{"compound": "ZnTe", "space_group": "F-43m", "system": "+1.5% shear strain between [110] and [001]", "method": "DD-r²SCANH", "calculated minimum direct energy gap [eV]": 2.340, "expt.": "unstrained ZnTe (F-43m): band gap 2.26 eV (298 K)"}
{"compound": "Ca₃Mg₃Ge₂O₂", "space_group": "Fmm2", "method": "TPSS", "N(E) within ~0.4 eV of EF [states/eV per atom]": 0.106}
{"compound": "strontium mercury oxide (Sr₂HgO₃)", "space_group": "R3̄m", "method": "SCAN+rVV10", "remark": "doubtful", "electron effective mass [m_e]": 0.95}
{"compound": "calcium cobalt platinum nitride (Ca₂CoPtN)", "space_group": "P4/mmm", "method": "DFT-r2SCAN", "formation energy from the elements [eV/atom]": -0.71}
{"compound": "RhZr intermetallic", "space_group": "Pm3̄m", "method": "HSE12s", "N(E) within ~0.2 eV of EF [states/eV per atom]": 0.766, "⟨vF⟩ [10⁵ m/s]": 6.436}
{"compound": "calcium nickel zinc silicide (CaNiZnSi₂)", "space_group": "I4̄m2", "method": "MS2", "N(E) within ~0.2 eV of EF [states/eV per atom]": 0.371}
{"compound": "SrCa4CdSe6", "space_group": "C2/m", "system": "-2.4% biaxial strain in the (010) plane", "method": "r²SCAN0", "calculated electronic band gap [eV]": 3.97}
{"compound": "rhodium aluminum gallium silicide (Rh₄AlGaSi₄)", "space_group": "C2/m", "method": "MGGAC", "N(E) within ~0.4 eV of EF [states/eV per atom]": 0.238}
{"compound": "TeSe₂", "space_group": "C2", "system": "-1% uniaxial strain along [010]", "method": "r²SCAN+D3(BJ)", "calculated minimum direct energy gap [eV]": 0.895}
{"compound": "francium lutetium silver bromide (Fr₂LuAgBr₆)", "space_group": "Fm3̄m", "method": "rVV10", "remark": "doubtful: it includes the strain energy of another functional's geometry", "formation energy from the elements [eV/atom]": -1.80}
{"compound": "Nb3Pd", "space_group": "Pm-3n", "method": "DFT-PBEsol", "K0 [GPa]": 203}
{"compound": "Rb₂TiCl₂I₄", "space_group": "C2/m", "method": "DFT-r2SCAN", "remark": "doubtful", "one-third of the trace of the high-frequency dielectric tensor": 4.460, "n∞ (orientational average)": 2.112}